Calculated properties

Task: estimate the rev-vdW-DF2//r²SCAN+rVV10 result for the reaction [C2H5O]* + MoO2Cl2 → Cl* + [C2H5O]MoO2Cl at a full inhibitor layer of ethanol (bound by EtOH + OH* → C2H5O* + H2O; 3.4 per nm²), less one molecule per cell, on amorphous SiO2 surface with an OH density of 4.1 nm⁻² (slab cell with a surface area of 1.45 nm²) (remark: not checked against measurements; one patch of a glass that a learned potential made; the slab has a lower form).
Answer: transition-state energy (relative to the separated reactants) 0.66 eV, activation barrier (from the adsorbed state) 1.21 eV, reaction energy (from the separated reactants to the adsorbed products) 0.09 eV and reaction energy (from the separated reactants to the separated products) 0.41 eV

Q: What does ωB97M-V//r²SCAN+rVV10 give for the reaction O-H* + Hf(NMe2)4 → O-Hf(NMe2)3* + HNMe2 (Hf(NMe2)4 = tetrakis(dimethylamido)hafnium) at a full inhibitor layer of bis(dimethylamino)dimethylsilane (bound by SiMe2(NMe2)2 + H* → SiC4H12N* + C2H7N; 2.3 per nm²), less one molecule per cell, on hydroxylated monoclinic ZrO2 (-111) surface with a bridging OH density of 4.5 nm⁻² (slab cell with a surface area of 1.33 nm²) (remark: not checked against measurements)?
A: The transition-state energy (relative to the separated reactants) is -1.77 eV, the activation barrier (from the adsorbed state) is 0.52 eV, the shift of the transition-state energy by the inhibitor (inhibited less uninhibited surface, each at its best site) is 0.87 eV, the reaction energy (from the separated reactants to the adsorbed products) is -2.48 eV and the reaction energy (from the separated reactants to the separated products) is -2.82 eV.

Task: estimate the optB88-vdW//r²SCAN+rVV10 result for the reaction HfCp(NMe2)3 → C11H22HfN3* + H* (by C-H scission; HfCp(NMe2)3 = (cyclopentadienyl)tris(dimethylamido)hafnium) at a full inhibitor layer of trichloro(propyl)silane (bound by Si(nPr)Cl3 → SiC3H7Cl2* + Cl*; 2.0 per nm²) on pristine Cu(111) (slab cell with a surface area of 1.48 nm²) (remark: not checked against measurements; the inhibitors move aside, over an unknown barrier).
Answer: transition-state energy (relative to the separated reactants) -0.29 eV, activation barrier (from the adsorbed state) 0.77 eV and shift of the transition-state energy by the inhibitor (inhibited less uninhibited surface, each at its best site) 0.24 eV

Q: What does r²SCAN+rVV10 give for the reaction SiPh(OMe)3 → SiPh(OMe)2* + OMe* (SiPh(OMe)3 = trimethoxy(phenyl)silane) on amorphous HfO2 surface with an OH density of 6.7 nm⁻² (slab cell with a surface area of 1.19 nm²) (remark: this method missed its lab check on barriers; a lower path may exist; a proton moves first, over the path's highest saddle; one patch of a glass that a learned potential made; other bonds change too)?
A: The transition-state energy (relative to the separated reactants, after a proton's move) is -1.64 eV.

Q: What does optB88-vdW//r²SCAN+rVV10 give for the reaction [C2H5O]* + Mo(PhEt)2 → [C2H5O]Mo(PhEt)* + PhEt (Mo(PhEt)2 = bis(ethylbenzene)molybdenum) at a full inhibitor layer of ethanol (bound by EtOH → C2H5O* + ½ H2; 6.7 per nm²), less one molecule per cell, on pristine W(110) (slab cell with a surface area of 1.48 nm²) (remark: not checked against measurements; from a constrained structure, not a true saddle; the reference layer relaxed to a lower form)?
A: The transition-state energy (relative to the separated reactants) is 2.34 eV and the activation barrier (from the adsorbed state) is 3.00 eV.

Task: estimate the optB88-vdW//r²SCAN+rVV10 result for the reaction Ti(NMe2)4 → Ti(NMe2)3* + NMe2* (Ti(NMe2)4 = tetrakis(dimethylamido)titanium) at a full inhibitor layer of bis(dimethylamino)dimethylsilane (bound by SiMe2(NMe2)2 → SiC6H17N2* + ½ H2; 1.9 per nm²) on pristine Ru(0001) (slab cell with a surface area of 1.57 nm²) (remark: not checked against measurements; a structure isn't fully relaxed; from a constrained structure, not a true saddle; the inhibitors move aside, over an unknown barrier).
Answer: transition-state energy (relative to the separated reactants) 1.91 eV, activation barrier (from the adsorbed state) 2.75 eV and shift of the transition-state energy by the inhibitor (inhibited less uninhibited surface, each at its best site) 4.19 eV

Task: estimate the r²SCAN+rVV10 result for the reaction MoCl5 → MoCl4* + Cl* at a full inhibitor layer of benzotriazole (bound by benzotriazole → C6H4N3* + ½ H2; 5.0 per nm²), less one molecule per cell, on bare TiN(100) (1.78 nm² cell) (remark: not checked against measurements; the top may be a constrained point on the way into the layer).
Answer: transition-state energy (relative to the separated reactants) 0.14 eV and shift of the transition-state energy by the inhibitor (inhibited less uninhibited surface, each at its best site) 5.77 eV

Task: estimate the r²SCAN+rVV10 result for the reaction [C4H11N]* + MoO2Cl2 → [C4H11N]·MoO2Cl2 at a full inhibitor layer of butylamine (bound by BuNH2 → C4H11N*; 1.7 per nm²), less one molecule per cell, on amorphous Si3N4 with 4.3×10¹⁴ cm⁻² NH2 and 4.3×10¹⁴ cm⁻² NH (slab cell with a surface area of 1.16 nm²) (remark: not checked against measurements; its edge-sharing tetrahedra may be unusually reactive; one patch of a glass that a learned potential made; the reference layer relaxed to a lower form; the slab has a lower form).
Answer: transition-state energy (relative to the separated reactants) 0.35 eV, activation barrier (from the adsorbed state) 2.04 eV, reaction energy (from the separated reactants to the adsorbed products) -0.22 eV and reaction energy (from the separated reactants to the separated products) 0.75 eV

Task: estimate the rev-vdW-DF2 on r²SCAN+rVV10 geometries result for the reaction Ge-S + H2O → Ge-OH + H-S of one molecule with one Ge-S bond in amorphous phase of GeS2 (local geometry of one site selected for a low transition state: Ge–S 2.15 Å, Ge–S–Ge 105°, 3 S nearest neighbours at the attacked Ge, 2 Ge at the leaving S) (remark: barely checked against measurements; a learned potential made the glass; probably about 0.2 eV too low, to judge by coupled cluster on molecules; the attacked bond doesn't fully break).
Answer: transition-state energy (relative to the free gas and the empty glass) -0.17 eV and activation barrier (from the molecule's lowest state beside the bond) 1.04 eV

Task: estimate the r²SCAN+rVV10 result for the reaction [C4H9S]* + MoO2(acac)2 → acac* + [C4H9S]MoO2(acac) (MoO2(acac)2 = bis(acetylacetonato)dioxomolybdenum) at a full inhibitor layer of butanethiol (bound by BuSH → C4H9S* + ½ H2; 5.9 per nm²), less one molecule per cell, on bare Mo(110) (1.54 nm² cell) (remark: not checked against measurements; from a constrained structure, not a true saddle).
Answer: transition-state energy (relative to the separated reactants) 1.50 eV and activation barrier (from the adsorbed state) 2.36 eV

Task: estimate the r²SCAN+rVV10 result for the reaction MoCl5 → MoCl4* + Cl* at a full inhibitor layer of bis(dimethylamino)dimethylsilane (bound by SiMe2(NMe2)2 + H* → SiC4H12N* + C2H7N; 1.8 per nm²), less one molecule per cell, on amorphous Al2O3 surface with an OH density of 7.2 nm⁻² (slab cell with a surface area of 1.11 nm²) (remark: not checked against measurements; one patch of a glass that a learned potential made; the slab has a lower form).
Answer: transition-state energy (relative to the separated reactants) -1.09 eV, activation barrier (from the adsorbed state) 0.61 eV, shift of the transition-state energy by the inhibitor (inhibited less uninhibited surface, each at its best site) 0.67 eV and reaction energy (from the separated reactants to the adsorbed products) -1.51 eV

Q: What does r²SCAN on r²SCAN+rVV10 geometries give for the reaction Si-H + H2 → Si-H + H2 of one molecule with one Si-H bond in amorphous SiN:H network in which H makes up 20% of the atoms (Si44N62H26 cell) (average of 3 typical bonds) (remark: barely checked against measurements; the glass is a bond-switching model; probably about 0.2 eV too low, to judge by coupled cluster on molecules; at some sites a higher saddle may lie on the way)?
A: The transition-state energy (relative to the free gas and the empty glass) is 2.72 eV and the activation barrier (from the molecule's lowest state beside the bond) is 2.46 eV.

Q: What does optB88-vdW//r²SCAN+rVV10 give for the reaction [C6H5N]H* + Ru(EtCp)2 → [C6H5N]Ru(EtCp)* + EtCpH (Ru(EtCp)2 = bis(ethylcyclopentadienyl)ruthenium) at a full inhibitor layer of aniline (bound by aniline + OH* → C6H6N* + H2O; 3.6 per nm²) on wurtzite CoO(0001) with 5.7 bridging OH per nm² (a model of native cobalt oxide) (slab cell with a surface area of 1.40 nm²) (remark: not checked against measurements; from a constrained structure, not a true saddle; this method nearly closes the oxide's gap)?
A: The transition-state energy (relative to the separated reactants) is 4.56 eV and the activation barrier (from the adsorbed state) is 5.53 eV.

Q: What does rev-vdW-DF2//r²SCAN+rVV10 give for the reaction NH3(g) → NH2* + H* (dissociative adsorption) at two neighbouring top atoms (bare Si and bare Si) on otherwise H-terminated 4H-SiC(0001) (lateral cell area of 0.98 nm²) (remark: r2SCAN+rVV10 missed its lab check on barriers; a spin crossing wasn't calculated; its electronic state is in doubt)?
A: The transition-state energy (relative to the separated reactants) is -1.76 eV.

Q: What does r²SCAN on r²SCAN+rVV10 geometries give for the reaction Si-H + H2O → Si-OH + H2 of one molecule with one Si-H bond in amorphous hydrogenated silicon carbonitride (a-SiCN:H) containing 39 at.% hydrogen (Si36N22C28H54 model) (one typical site, r(Si–H) = 1.49 Å, CN of attacked Si = 1 H + 3 C, CN of leaving H = 1 Si) (remark: barely checked against measurements; the glass is a bond-switching model; probably about 0.2 eV too low, to judge by coupled cluster on molecules)?
A: The transition-state energy (relative to the free gas and the empty glass) is 1.59 eV and the activation barrier (from the molecule's lowest state beside the bond) is 1.76 eV.

Q: What does PBE0-D3(BJ) on r²SCAN+rVV10 geometries give for the reaction Si-O + NH3 → Si-NH2 + H-O of one molecule with one Si-O bond in amorphous phase of Al2SiO5 (for cleavage of one typical 1.57 Å bond between the Si under attack (bound to 4 O) and the departing O (bound to 1 Si and 1 Al, bond angle 162°)) (remark: barely checked against measurements; a learned potential made the glass; other bonds change too; probably about 0.2 eV too low, to judge by coupled cluster on molecules; the search is unsure in glasses with a metal; the attacked bond doesn't fully break)?
A: The transition-state energy (relative to the free gas and the empty glass) is 1.99 eV.